DFT results

* hydroxylated β-Ga2O3(010) (5.8 terminal OH nm⁻², 5.8 bridging OH nm⁻²), reaction O-H* + ZnEt2 → O-ZnEt* + C2H6 (first ligand exchange), slab area 1.37 nm² per cell: r2SCAN+rVV10 TS bond length of the new H-C bond 1.46 Å, TS bond length of the new Zn-O bond 2.98 Å, TS bond length of the scissile O-H bond 1.21 Å, TS bond length of the scissile Zn-C bond 2.11 Å, lower bound on the magnitude of the unstable-mode frequency at the transition state 988 1/cm